DFT results

[r2SCAN+rVV10] RbAuBr₄ in P2₁/c: gold electric field gradient (Vzz) = 5.01 ×10²¹ V/m², η of the EFG at Au = 0.59
[r2SCAN] Y2Pt3AuGe4 in P-4m2: gold electric field gradient (Vzz) = -5.43 ×10²¹ V/m², η of the EFG at Au = 0.00, Au quadrupolar coupling constant CQ (absolute value) = 71.8 MHz, highest zero-field quadrupole resonance frequency of the Au nuclei = 35.9 MHz
[r2SCAN+rVV10] Y₇IrBr₁₂ in R-3: iridium electric field gradient (Vzz) = -1.21 ×10²¹ V/m², η of the EFG at Ir = 0.00, Ir quadrupolar coupling constant CQ (absolute value) = 23.9 MHz, highest zero-field quadrupole resonance frequency of the Ir nuclei = 12.0 MHz
[r2SCAN] Y₂Ir₂Ga₃ in C2/m: iridium electric field gradient (Vzz) = 16.1 ×10²¹ V/m², η of the EFG at Ir = 0.65, Ir quadrupolar coupling constant CQ (absolute value) = 318 MHz, highest zero-field quadrupole resonance frequency of the Ir nuclei = 170 MHz
[r2SCAN] Sr₂Pd₃Au in R-3m: gold electric field gradient (Vzz) = -32.7 ×10²¹ V/m², η of the EFG at Au = 0.00, Au quadrupolar coupling constant CQ (absolute value) = 433 MHz, highest zero-field quadrupole resonance frequency of the Au nuclei = 216 MHz
[r2SCAN] WRh₆Pt₂ in C2/m: tungsten electric field gradient (Vzz) = 2.26 ×10²¹ V/m², platinum electric field gradient (Vzz) = -2.43 ×10²¹ V/m², η of the EFG at Pt = 0.21
[r2SCAN] YIrGa₄ in Pmma: iridium electric field gradient (Vzz) = -8.64 ×10²¹ V/m², η of the EFG at Ir = 0.34, Ir quadrupolar coupling constant CQ (absolute value) = 170 MHz, highest zero-field quadrupole resonance frequency of the Ir nuclei = 86.8 MHz
[r2SCAN] Mg₁₃Pt₂ in P-1: platinum electric field gradient (Vzz) = 5.85 ×10²¹ V/m², η of the EFG at Pt = 0.60
[r2SCAN] Sc₄IrAl in F-43m: iridium electric field gradient (Vzz) = 30.0 ×10²¹ V/m², η of the EFG at Ir = 0.00, Ir quadrupolar coupling constant CQ (absolute value) = 592 MHz, highest zero-field quadrupole resonance frequency of the Ir nuclei = 296 MHz
[r2SCAN+rVV10] Hg₄BeSe₅ in I-4: mercury electric field gradient (Vzz) = 7.80 ×10²¹ V/m², η of the EFG at Hg = 0.48, Hg quadrupolar coupling constant CQ (absolute value) = 73.0 MHz, highest zero-field quadrupole resonance frequency of the Hg nuclei = 37.9 MHz, beryllium electric field gradient (Vzz) = 0.017 ×10²¹ V/m²
[r2SCAN] LaNiIr2Al4 in R-3m: iridium electric field gradient (Vzz) = 2.66 ×10²¹ V/m², η of the EFG at Ir = 0.00, Ir quadrupolar coupling constant CQ (absolute value) = 52.5 MHz, highest zero-field quadrupole resonance frequency of the Ir nuclei = 26.3 MHz
[r2SCAN] Mg₂Hg₂RuO₆ in C2/m: mercury electric field gradient (Vzz) = -68.9 ×10²¹ V/m², η of the EFG at Hg = 0.09
[r2SCAN] TaNiRhPt in I-4m2: platinum electric field gradient (Vzz) = 8.28 ×10²¹ V/m², η of the EFG at Pt = 0.00
[r2SCAN] Fe₂RhPt in Pmmm: platinum electric field gradient (Vzz) = 7.95 ×10²¹ V/m², η of the EFG at Pt = 0.55
[r2SCAN] PtAu₃Ga₂ in Cmc2₁: platinum electric field gradient (Vzz) = 9.31 ×10²¹ V/m², η of the EFG at Pt = 0.72
[r2SCAN+rVV10] Fr₂AuOH in P2₁/m: gold electric field gradient (Vzz) = -2.54 ×10²¹ V/m², η of the EFG at Au = 0.51, Au quadrupolar coupling constant CQ (absolute value) = 33.6 MHz, highest zero-field quadrupole resonance frequency of the Au nuclei = 17.5 MHz
[r2SCAN] RhPtZnAl in P4mm: platinum electric field gradient (Vzz) = -9.58 ×10²¹ V/m², η of the EFG at Pt = 0.00
[r2SCAN] SrAuGa₃ in I4mm: gold electric field gradient (Vzz) = -9.20 ×10²¹ V/m², η of the EFG at Au = 0.00
[r2SCAN+rVV10] NaAuUSe₃ in Cmcm: gold electric field gradient (Vzz) = -9.13 ×10²¹ V/m², η of the EFG at Au = 0.36
[r2SCAN+rVV10] Tl₃HgSe₂ in C2/m: mercury electric field gradient (Vzz) = -3.99 ×10²¹ V/m², η of the EFG at Hg = 0.56, Hg quadrupolar coupling constant CQ (absolute value) = 37.3 MHz, highest zero-field quadrupole resonance frequency of the Hg nuclei = 19.6 MHz
[r2SCAN] Ir₂CuZn₈ in Immm: iridium electric field gradient (Vzz) = 12.4 ×10²¹ V/m², η of the EFG at Ir = 0.98, Ir quadrupolar coupling constant CQ (absolute value) = 245 MHz, highest zero-field quadrupole resonance frequency of the Ir nuclei = 141 MHz
[r2SCAN] Mg₃PtAl₃Si₂ in P-62m: platinum electric field gradient (Vzz) = 10.7 ×10²¹ V/m², η of the EFG at Pt = 0.00
[r2SCAN] C15 NdIr₂: iridium electric field gradient (Vzz) = -22.4 ×10²¹ V/m², η of the EFG at Ir = 0.00, Ir quadrupolar coupling constant CQ (absolute value) = 443 MHz, highest zero-field quadrupole resonance frequency of the Ir nuclei = 221 MHz
[r2SCAN] Zr₂AuGa in P4/mmm: gold electric field gradient (Vzz) = -17.0 ×10²¹ V/m², η of the EFG at Au = 0.00
[r2SCAN] NbVPt₆ in P4/mmm: niobium electric field gradient (Vzz) = 0.20 ×10²¹ V/m², Nb quadrupolar coupling constant CQ (absolute value) = 1.52 MHz, highest zero-field quadrupole resonance frequency of the Nb nuclei = 0.253 MHz
[r2SCAN+U+rVV10] Mn₂AuI₈ in C2/m: gold electric field gradient (Vzz) = 11.7 ×10²¹ V/m², η of the EFG at Au = 0.10
[r2SCAN] Ti₂PtC in R-3m: platinum electric field gradient (Vzz) = 0.45 ×10²¹ V/m², η of the EFG at Pt = 0.00
[r2SCAN] Ca₂PtAu₃Sn₄ in P-4m2: platinum electric field gradient (Vzz) = -3.22 ×10²¹ V/m², η of the EFG at Pt = 0.00
[r2SCAN] Ca2IrSi2 in C2/m: iridium electric field gradient (Vzz) = -12.2 ×10²¹ V/m², η of the EFG at Ir = 0.42, Ir quadrupolar coupling constant CQ (absolute value) = 240 MHz, highest zero-field quadrupole resonance frequency of the Ir nuclei = 124 MHz
[r2SCAN] Ir₂Zn₆Ga in C2/m: iridium electric field gradient (Vzz) = -10.9 ×10²¹ V/m², η of the EFG at Ir = 0.69, Ir quadrupolar coupling constant CQ (absolute value) = 216 MHz, highest zero-field quadrupole resonance frequency of the Ir nuclei = 116 MHz
[r2SCAN] ThOs₂B₂ in Fddd: thorium electric field gradient (Vzz) = 14.6 ×10²¹ V/m², η of the EFG at Th = 0.33, Th quadrupolar coupling constant CQ (absolute value) = 1098 MHz, osmium electric field gradient (Vzz) = 32.9 ×10²¹ V/m², η of the EFG at Os = 0.26
[r2SCAN] LaZrIr₂Al in I-4m2: iridium electric field gradient (Vzz) = -27.5 ×10²¹ V/m², η of the EFG at Ir = 0.93, Ir quadrupolar coupling constant CQ (absolute value) = 542 MHz, highest zero-field quadrupole resonance frequency of the Ir nuclei = 307 MHz